We ran OFR2 on a neutral Rh-site vacancy in RhNiZn2 in Fm-3m (32-atom supercell) and found that its density of states within about 0.4 eV of the Fermi level is 0.396 states/eV per atom.